Calculated properties

With r2SCAN-D4//ωB97X-D3(BJ), we obtain for gaseous WF2Cl3⁻ (triplet, anion of: trichlorodifluorotungsten) (remark: the singlet is spin-contaminated, so the true gap is probably about twice this) an electronic energy of the singlet relative to the triplet of 0.29 eV.
With PBE0-D3(BJ)//ωB97X-D3(BJ), we obtain for the reaction AsO(OH)(g) + e⁻ → AsO⁺(g) + OH(g) + 2e⁻ (remark: not checked against measurements) a thermochemical threshold energy at 0 K of 12.36 eV.
With r2SCAN ΔSCF, we obtain for an O atom (neighbours Ga at 1.91 Å (which has 4 O), In at 2.20 Å (4 O), In at 2.22 Å (6 O), In at 2.25 Å (5 O); 2.92 Å from the defect) at an O vacancy holding two H (charge 0; as two H on metals; the missing O was bonded to 3 Ga; nearest metals Ga at 1.6 Å, Ga at 2.1 Å, Ga at 2.8 Å, Ga at 2.9 Å and Zn at 3.3 Å) in amorphous InGaZnO4 (cooled at 3 K/ps) (remark: not checked against measurements; a learned potential made the glass; includes a lasting rearrangement of the glass) a core-level O 1s binding-energy shift (relative to its element's mean in the defect-free film) of 0.20 eV.
Calculations on gaseous AlH2Me (name: dihydrido(methyl)aluminium) with CCSD(T)//ωB97X-D3(BJ) (remark: not checked against measurements) yield an adiabatic electron affinity of 0.18 eV and an anion vertical detachment energy of 0.81 eV.
Calculations on B in place of one Ti atom 1.1 Å below the Si/Ti-terminated Ti5Si3(0001) surface (B relaxes off the site) with rev-vdW-DF2 (remark: this method missed its lab check on pure metals) yield a substitution energy (B taken from gaseous BH3 minus 3/2 H2, Ti returned to solid Ti) of 1.88 eV and a segregation energy (from the like site 3.8 Å deep, negative if this site is favored) of 0.02 eV.
Calculations on acetic acid (HAc) on a bare (110)-oriented GaAs substrate (adsorbed without dissociation, 0.74/nm²) with r2SCAN+rVV10 (remark: this method missed its lab check) yield an adsorption energy (negative if bound) of -1.10 eV.
Calculations on Mg/Hf co-substituted wurtzite AlN with cation-site fractions of 16.7% Mg and 16.7% Hf ((0001) thin film under -1% biaxial strain, one quasirandom Al32Mg8Hf8N48 supercell) with r2SCAN+rVV10 yield a mean Born effective charge of Al (perpendicular to c) of 2.60 e, a mean Born effective charge of Al (along c) of 2.72 e, a mean Born effective charge of Mg (perpendicular to c) of 1.84 e, a mean Born effective charge of Mg (along c) of 2.01 e, a mean Born effective charge of Hf (perpendicular to c) of 3.55 e and a mean Born effective charge of Hf (along c) of 3.93 e.
With HSE06 at r2SCAN's lattice, we obtain for Hf on Al's site next to interstitial H in α-Al2O3 (R-3c) (charge -1, C1 but nearly C3 symmetry, local vibrational mode: the 3rd highest of 3) a harmonic wavenumber of 1179 cm-1.
With rev-vdW-DF2//r2SCAN+rVV10, we obtain for the reaction [C4H7O]* + Ru(dmbd)(CO)3 → [C4H7O]Ru(dmbd)(CO)2* + CO (Ru(dmbd)(CO)3 = tricarbonyl(2,3-dimethylbutadiene)ruthenium) at a full inhibitor layer of butanal (bound by butanal → C4H7O* + ½ H2; 3.8 per nm²) on bare Ru(0001) (1.57 nm² cell) (remark: not checked against measurements; from a constrained structure, not a true saddle; the constraint may raise the top; the products lie above the transition state) a transition-state energy (relative to the separated reactants) of 1.93 eV.
With rev-vdW-DF2, we obtain for Si3H8* → SiH3SiH2SiH2* + H* on Si-terminated tetragonal MoSi2(112) with 16.9 preadsorbed Si atoms/nm² (slab area 1.24 × 10⁻¹⁴ cm² per cell) (remark: this method missed its lab check on clean surfaces' barriers; the layer has a lower arrangement that the search missed; the surface itself rearranges; counts from the reactant's rearranged layer) an energy of the transition state relative to the gas-phase reactant of -0.14 eV and an energy of the transition state less that on the clean surface, both relative to the gas of 0.10 eV.
With r²SCAN, we obtain for an O atom (bonded to 2 In, 1 Ga and 1 Zn; 3.56 Å from the defect) at an O vacancy (charge +2; the missing O was bonded to 2 In and 2 Zn; nearest metals In at 2.4 Å, Zn at 2.7 Å, In at 2.8 Å, Zn at 3.2 Å and In at 3.6 Å) in amorphous In-Ga-Zn oxide (In:Ga:Zn = 2:1:2) (remark: not checked against measurements; a learned potential made the glass; includes a lasting rearrangement of the glass; without the cell's charged background, about 0.2 eV higher per unit of positive charge; with the core hole its sign may differ) an initial-state O 1s binding-energy shift (relative to its element's mean in the defect-free film) of 0.34 eV and an initial-state O 1s binding-energy shift (relative to the same atom without the defect) of -0.02 eV.
Calculations on YCd3 (Fm-3m) with r2SCAN + Boltzmann transport with electron-phonon scattering (remark: this method missed its lab check) yield a phonon-limited resistivity at 295 K of 14.5 μΩ cm and an electron mean free path at 295 K, as ρλ over the phonon-limited resistivity of 10.7 nm.
With harmonic transition-state theory on optB88-vdW//rev-vdW-DF2, we obtain for the elementary step CH3C* → CH2C* + H* on the Ni-terminated (100) surface of δ-Ni2Si (axes b < a < c) (remark: the same calculation in rev-vdW-DF2 missed its lab check on barriers) a log10 of the forward rate constant in s⁻¹ (200 °C) of 8.9, a log10 of the forward rate constant in s⁻¹ (300 °C) of 9.7, a log10 of the forward rate constant in s⁻¹ (400 °C) of 10.2 and a log10 of the backward rate constant in s⁻¹ (300 °C, per site at unit coverages) of 9.1.
With ωB97M-V/SMD//B3LYP-D4, we obtain for Si-H scission by HF (aq., Si(SiH3)(OH)2-H cluster for Si) (3 added explicit waters, c(etchant) = 1 mol/L, along the associative path) (remark: this method missed its lab check) a Gibbs energy barrier at 25 °C (largest rise from the reactants or any minimum reached first) of 64.4 kJ/mol, a log10 of the Eyring rate per bond in s⁻¹ (25 °C, 1 mol/L of etchant) of 1.5 and a log10 of the second-order Eyring rate constant per bond in L mol⁻¹ s⁻¹ (25 °C, dilute limit) of 1.5.
Calculations on an O atom (bonded to 1 In and 2 Ga; 3.55 Å from the defect) at interstitial H (charge -1; as H on metal; nearest metals In at 1.8 Å, Ga at 1.8 Å, Zn at 2.8 Å, Ga at 3.0 Å and In at 3.1 Å) in In-Ga-Zn oxide (amorphous, 2:3:1 metal atomic ratio) with r²SCAN (remark: such values missed their lab check; a learned potential made the glass; usually not the lowest form at this charge) yield a quadrupole coupling C_Q of ¹⁷O of 5.04 MHz and a field-gradient asymmetry η of 0.39.
Calculations on As at the Si position (As_Si) in beta-Si3N4 (spin state with total moment 0 μB for defect charge -1 and 1 μB for defect charge -2) with HSE06 (remark: it has rearranged away from the named sites; one charge is never the lowest (negative U)) yield a mass-weighted displacement ΔQ between the charge states (-1/-2) of 3.27 amu^½ Å and a largest displacement of an atom between the charge states (-1/-2) of 0.34 Å.
Calculations on the recoil ejection of Cl from the surface of (OH + H)/Si(100)-(2×1) (one pair per dimer, all OH on one side of the row, then OH → Cl at 1.7 nm⁻²) (1.18 nm² slab at 0 K, Cl launched along the outward normal from 0.10 Å below the top atom, 1 bond to substrate Si) with PBEsol on r2SCAN geometries (remark: the same calculation in r2SCAN missed its lab check on differences between elements' cohesive energies) yield a frozen-atom removal energy (to take neutral Cl far away with every atom frozen) of 4.45 eV.
With ωB97X-D3(BJ), we obtain for gaseous Cu(OH)(Me-amd)⁺ (triplet, cation of: (N,N'-dimethylacetamidinato)(hydroxo)copper) (remark: a ground state's spin is unsure) a Hirshfeld charge on the Cu atom of 0.64 e, a Hirshfeld charge on the hydroxo ligand of -0.20 e, a Hirshfeld charge on the N,N'-dimethylacetamidinato ligand of 0.56 e, a Hirshfeld spin population on the Cu atom of 0.58, a Hirshfeld spin population on the hydroxo ligand of 0.35 and a Hirshfeld spin population on the N,N'-dimethylacetamidinato ligand of 1.07.
With PBE0-D3(BJ)/SMD//B3LYP-D4, we obtain for Si-H scission by NH3 (aq., Si(SiH3)3-H cluster for Si) (direct mechanism with no adduct intermediate, 3 additional explicit waters, etchant concentration 1 mol/L) (remark: this method missed its lab check) a Gibbs energy barrier at 25 °C (largest rise from the reactants or any minimum reached first) of 153.8 kJ/mol and a log10 of the Eyring rate per bond in s⁻¹ (25 °C, 1 mol/L of etchant) of -14.2.
Calculations on the reaction Zn* + Hhfac(g) → Zn(hfac)* + H* (on O) at a top Zn atom (originally bonded to 3 O) on clean wurtzite ZnO(10-10) surface (periodic surface cell, 1.34 nm² in area) with rev-vdW-DF2//r2SCAN+rVV10 (remark: not checked against measurements) yield a reaction energy of the ligand's uptake of -2.17 eV.
Calculations on C on O's site next to a vacancy of O in HfZrO4 (Pc) (polar orthorhombic phase, Hf and Zr in alternate (001) planes, charge +3, spin 1/2, on the O site with 1 Hf and 2 Zr at a mean 2.11 Å and the O site with 2 Hf and 1 Zr at a mean 2.11 Å, about C1 symmetry, nucleus: Zr with 6 O at 2.04 to 2.28 Å and 1 C at 2.27 Å, 2.27 Å from the atom with the most spin) with HSE06 yield a net f spin on the atom (in its PAW sphere) of 0.001 electrons.
With PBE0-D3(BJ)//ωB97X-D3(BJ), we obtain for the vapor-phase conversion of Nb(CH3O)5 and AlH3 into NbH(CH3O)4 and AlH2(CH3O) by exchange of ligands (remark: not checked against measurements) a reaction enthalpy at 298 K of -20.0 kJ/mol.
With HSE06, we obtain for F on O's site in HfSiO4 (I41/amd) (charge 0, spin 1/2, about Cs symmetry, nucleus: F with 2 Hf at 2.09 to 2.24 Å and 1 O at 2.39 Å, part of the defect, 2.56 Å from the atom with the most spin) (remark: this charge is never the stable one; in a test radical the isotropic part was over 25% off the all-electron value) a principal ¹⁹F hyperfine value (smallest in size) of 1.93 MHz, a principal ¹⁹F hyperfine value (middle in size) of -2.66 MHz, a principal ¹⁹F hyperfine value (largest in size) of -3.02 MHz and a core-polarization part of the isotropic ¹⁹F hyperfine coupling of -0.10 MHz.
With r2SCAN-D4//ωB97X-D3(BJ), we obtain for the gas-phase DI channel e⁻ + SiI2 → 2e⁻ + SiI⁺ + I (remark: not checked against measurements) a thermochemical threshold energy at 0 K of 10.20 eV.
With ωB97M-V without VV10//ωB97X-D3(BJ), we obtain for gaseous IrCl3 (name: iridium trichloride) (remark: not checked against measurements) a mean static electronic polarizability of 12.9 Å³.
With LAK on r2SCAN geometries, we obtain for a Zn atom (bonded to 4 O at 1.89 to 2.05 Å) in In-Ga-Zn oxide (amorphous, 1:1:2 metal atomic ratio) (defect-free quenched configuration #6) (remark: such values missed their lab check; a learned potential made the glass) a quadrupole coupling C_Q of ⁶⁷Zn of -17.5 MHz.
Calculations on wurtzite GaN with Lu on 16.7% of the cation sites ((0001) film at -1% biaxial strain, one quasi-random Ga40Lu8N48 cell, lowest unconstrained path found for polarization reversal in 48 formula units) with LDA (remark: not checked against measurements) yield a switching barrier of 104.5 meV per formula unit.
With r²SCAN, we obtain for the O-site N dopant in a-Ga2O3 (at an O site with original Ga–O bond lengths of 1.86, 1.90 and 1.92 Å) (remark: a learned potential made the glass; not checked against measurements, and a related check on crystals missed; the RPA puts such levels lower in energy; one site in one model) a transition level below conduction band (+1/-1) of 1.21 eV.
With r2SCAN+rVV10//rev-vdW-DF2, we obtain for the reaction WOF4(g) + 5 SiH3Cl(g) → WSi2(s) + 2 SiF2(g) + SiO(g) + 5 H2(g) + 5 HCl(g) (remark: this method missed its lab check, putting depositions too far uphill) an electronic reaction energy of 4.72 eV, a reaction free energy with each gas at 1 bar (200 °C) of 0.29 eV, a reaction free energy with each gas at 1 bar (300 °C) of -0.56 eV and a reaction free energy with each gas at 1 bar (400 °C) of -1.41 eV.
Calculations on an O atom (of a hydroxyl; neighbours In at 2.13 Å (which has 5 O), In at 2.16 Å (6 O); H at 0.973 Å; 0.97 Å from the defect) at interstitial H (charge +1; as a hydroxyl; nearest metals In at 2.6 Å, In at 2.7 Å, Ga at 2.9 Å, In at 3.0 Å and Ga at 3.1 Å) in amorphous In-Ga-Zn oxide (In:Ga:Zn = 3:1:2) with r²SCAN (remark: not checked against measurements; a learned potential made the glass; without the cell's charged background, about 0.2 eV higher per unit of positive charge; with the core hole its sign may differ) yield an initial-state O 1s binding-energy shift (relative to its element's mean in the defect-free film) of 0.98 eV and an initial-state O 1s binding-energy shift (relative to the same atom without the defect) of 1.41 eV.
With HSE06-D3(BJ)//r2SCAN+rVV10, we obtain for the reaction MoCl5 → MoCl4* + Cl* at a full inhibitor layer of butanethiol (bound by BuSH + OH* → C4H9S* + H2O; 5.7 per nm²) on (0001) surface of wurtzite CoO bearing 5.7 bridging OH groups per square nanometre, representing cobalt native oxide (1.40 nm² of surface per supercell) (remark: not checked against measurements; a higher saddle may lie on the way; a surface atom is drawn up, over an unknown barrier; from a constrained structure, not a true saddle; its electronic state is in doubt; the top may be a constrained point on the way into the layer) a transition-state energy (relative to the separated reactants) of 1.81 eV and a shift of the transition-state energy by the inhibitor (inhibited less uninhibited surface, each at its best site) of 6.04 eV.
With PBEsol + Boltzmann transport with a constant mean free path, we obtain for ε-NiIn (relaxed using the r2SCAN functional) (remark: the same calculation in r2SCAN missed its lab check; so anisotropic that a polycrystal's value can lie far from the mean) an ordinary weak-field Hall coefficient at 295 K (negative if electron-like) (field along a) of 1.21 ×10⁻¹⁰ m³/C, an ordinary weak-field Hall coefficient at 295 K (negative if electron-like) (field along c) of -12.8 ×10⁻¹⁰ m³/C and an ordinary weak-field Hall coefficient at 295 K (negative if electron-like) (averaged over directions) of -3.48 ×10⁻¹⁰ m³/C.